| Crystal | System | Functional | Minimum harmonic wavenumber among the band's modes [1/cm] | Harmonic vibrational frequency of the band's highest mode [1/cm] |
|---|---|---|---|---|
| otherwise adsorbate-free Si(001)(2×1) | band of the bend of SiH bonded to three Si (2 modes per cell) at the reacting site before the step H* + Cl* → HCl(g) (at neighbouring atoms of two dimers in one row (Si-H and Ge-Cl)), simulation cell of 2.4 nm² | r²SCAN+rVV10 | 591 | 609 |